First-principles data

orthorhombic Rb₂PbBrI₃ in Immm
functional: LDA
remark: doubtful: it includes the strain energy of another functional's geometry
energy of formation: -1.40 eV per atom

SrCa2NSb in P4/mmm
functional: LDA
energy of formation: -1.21 eV per atom

orthorhombic GaSBr in Pmn2₁
functional: r²SCAN+D3(BJ)
energy of formation: -1.03 eV per atom

rhombohedral Sr₃Ca₃PbS₈ in R3̄m
functional: LDA
remark: doubtful: it includes the strain energy of another functional's geometry
energy of formation: -1.85 eV per atom

orthorhombic YCu₃Zn₂ in Cmmm
functional: LDA
remark: doubtful: it includes the strain energy of another functional's geometry
energy of formation: -0.28 eV per atom

La3ScS6 in P3m1
functional: r2SCAN
energy of formation: -2.32 eV per atom

ScSnN in P-6m2
functional: r²SCAN-L
energy of formation: -0.81 eV per atom

trigonal GaAl₃P₃As in P3m1
functional: r2SCAN
energy of formation: -0.65 eV per atom